Formula & Symmetry & Functional & Remark & Result \\
\hline
Be$_4$Cr$_3$O$_{13}$ (beryllium chromium oxide) & P-43m & r²SCAN+U & - & atomic volume 19.9 A^3/atom \\
Li$_3$BiO$_4$ (lithium bismuth oxide) & P4$_2$/mnm & r²SCANh & - & total magnetic moment per atom 0.00 μ_B/atom \\
intermetallic Lu$_2$Co$_9$Pt$_7$ & P4/mmm & PBEsol & - & D$_{calc}$ 15.45 g/cc; density of states at the Fermi level 0.99 per eV per atom \\
CdZn$_2$Se$_3$ (cadmium zinc selenide) & Cmc2$_1$ & r²SCAN+rVV10 & - & formation energy -0.79 eV atom⁻¹ \\
ordered Rb$_{0.25}$Li$_{0.75}$F & I$\bar{4}$2m, No. 121 & r²SCANh & - & calculated E$_g$ 8.07 eV \\
Ti$_5$As$_6$ (titanium arsenide) & C2/m & a learned potential, on a structure that the potential relaxed and DFT didn't & - & mean atomic volume of the structure optimised with a machine-learned potential and not with DFT 17.98 A^3/atom; energy of formation ΔE$_f$ from a machine-learned interatomic potential at the geometry optimized with that potential rather than DFT -0.828 eV atom⁻¹; energy relative to competing phases from a machine-learning potential, on a geometry optimized with the potential but not with DFT 74 meV atom⁻¹ \\
BaYb$_2$F$_8$ (barium ytterbium fluoride) & C2/m & PBE & - & formation energy -3.71 eV atom⁻¹ \\
ErBr$_3$ (erbium bromide) & R-3 & optB86b-vdW & 4f levels left out & calculated E$_g$ 3.86 eV \\